First-principles data

Crystal & Symmetry & Case & Theory & Remark & Result \\
\hline
In4AlGaN6 & Pm, #6 & - & SevenNet-0 (machine-learned potential) & - & ΔEf -0.23 eV per atom \\
L12 Pt3Co & - & - & EAM (force field) & - & highest Γ-point phonon frequency of the simulation cell 209.8 1/cm \\
CsK3Te2 & P-4m2 & on the lattice of CsK3Se2 & WC+SOC & - & computed band gap Eg 1.96 eV \\
BaSrCu2Si2 & P-3m1, #164 & on the lattice of BaCaCu2Si2 & HISS & - & computed band gap Eg 0.00 eV \\
Au2CdZn3AlGaS8 & P1, #1 & - & r2SCAN & - & lowest zone-centre optic mode frequency (negative when imaginary) 30.22 1/cm; mean high-frequency relative permittivity 6.014; orientationally averaged refractive index in the long-wavelength limit 2.452 \\
Pt4Pd5Au3 & Cm, #8 & - & HSE12 & doubtful & ΔH_mix relative to PtPd2 (P-3m1) and PtAu2 (P-3m1) -37.10 meV atom⁻¹ \\
Nb4Mn & I4/m, #87 & - & PBEsol & - & density of states within about 0.2 eV of the Fermi energy 0.881 states/eV per atom \\
CuZr3N & Pmmm & - & MACE-MPA-0 (machine-learned potential) & without LO-TO splitting & highest optical phonon frequency at Γ 489 1/cm \\
Bi2TlO4F & C2/m & - & rev-vdW-DF2 & - & computed direct band gap 1.707 eV \\
Na2MnSnS4 & I-4, #82 & +2% biaxial strain in the (001) plane & PBE0 & - & maximum spin magnetic moment on a single atom 4.469 Bohr magnetons \\
W2HfSi2C5 & P3m1, #156 & - & optB88-vdW & - & V/N 12.6 A^3/atom \\
NiAs-type ScTe & P63/mmc, #194 & - & optB88-vdW & without LO-TO splitting & highest optical phonon frequency at Γ 201 1/cm \\